Computed values

A neutral Y self-interstitial in orthorhombic PtRh2Y5 in Fmmm (32-site supercell, all Δμ = 0 relative to the elemental phases) was studied in rev-vdW-DF2 (remark: doubtful: it includes the strain energy of another functional's geometry), where its formation energy E_f equals 2.34 eV.